Computed values

Task: estimate the r²SCAN result for orthorhombic lithium protactinium selenide (Li₂PaSe₃) in Immm.
Answer: formation energy per atom -1.56 eV/atom

Q: What does r²SCAN give for rhombohedral yttrium platinum selenide (Y₂PtSe) in R-3m?
A: The formation energy per atom is -1.65 eV/atom.

Task: estimate the r²SCAN result for AgZnAl2 in P2/m.
Answer: formation energy per atom 0.01 eV/atom

Task: estimate the r²SCAN+U result for tetragonal francium iron fluoride (FrFe₂F₆) in I4₁/amd.
Answer: formation energy per atom -2.74 eV/atom

Q: What does r²SCAN give for Ti4RhIr2 in R-3m?
A: The formation energy per atom is -0.81 eV/atom.

Task: estimate the r²SCAN result for monoclinic Zr-Zn-Ga compound Zr₂ZnGa in P2₁/m.
Answer: formation energy per atom -0.48 eV/atom

Task: estimate the r²SCAN+rVV10 result for Na3La2NpS6 in C2/m.
Answer: formation energy per atom -2.05 eV/atom

Task: estimate the r²SCAN result for tetragonal calcium silver plutonium sulfide (CaAg₂PuS₄) in I-4m2.
Answer: formation energy per atom -1.32 eV/atom